{"compound": "MnPd9Ga2", "space_group": "P4/mmm", "system": "Mn(Pd)[0] defect (site 2 of 4), 48-atom cell", "method": "r²SCAN+rVV10", "remark": "not the ground state", "density of states within about 0.4 eV of the Fermi level [states/eV per atom]": 0.659, "spin polarisation near the Fermi level [%]": 1.68, "net spin moment of the cell [μB]": 23.11, "largest spin moment on one atom [μB]": 4.197}
{"compound": "potassium germyl", "space_group": "Pmn21", "method": "HISS", "calculated widest gap near the Fermi level [eV]": 3.663, "calculated gap between filled and empty levels [eV]": 3.663}
{"compound": "Cu2B2SSe3", "space_group": "C2", "system": "P substituting for S, 1 in 4", "method": "hybrid DFT (HSE06)", "remark": "doubtful: it includes the strain energy of another functional's geometry", "substitution energy [eV]": 1.17}
{"compound": "(11-20)-oriented ScHf2Zr4 surface", "space_group": "R-3m", "system": "4.8 Å film", "method": "DFT (r2SCAN)", "work function [eV]": 3.11}